| compound | symmetry | case | functional | result |
|---|---|---|---|---|
| monoclinic Ag2Mo2O7 | P21/c | - | r2SCAN meta-GGA | calculated E$_{P}$ at the smallest direct gap 0.11 eV |
| Rb$_{3}$Ag$_{3}$As$_{2}$ | R$\bar{3}$m, No. 166 | - | r2SCAN+rVV10 | calculated E$_{P}$ at the smallest direct gap 3.44 eV; calculated optical absorption edge minus bandgap 0.03 eV |
| Zn2B2O5 | Cm | gap: HSE06, wavelength: 589, thickness: 500 | r2SCAN+rVV10 | calculated E$_{P}$ at the smallest direct gap 0.32 eV |
| α-tin monoselenide | - | - | r2SCAN meta-GGA | calculated E$_{P}$ at the smallest direct gap 2.99 eV |
| ThTeSe | Pnma | - | r2SCAN+rVV10 | calculated E$_{P}$ at the smallest direct gap 0.00 eV |
| KWSbO6 | Imma | - | r2SCAN meta-GGA | calculated E$_{P}$ at the smallest direct gap 0.12 eV |
| CdGa$_{2}$Ge$_{2}$Te$_{2}$Br$_{2}$ | P$\bar{3}$m1, No. 164 | - | r2SCAN+D4 | calculated E$_{P}$ at the smallest direct gap 1.30 eV; calculated optical absorption edge minus bandgap 0.44 eV |
| Cs$_{2}$CdP$_{2}$O$_{7}$ | Pnma, No. 62 | - | r2SCAN meta-GGA | calculated E$_{P}$ at the smallest direct gap 0.00 eV |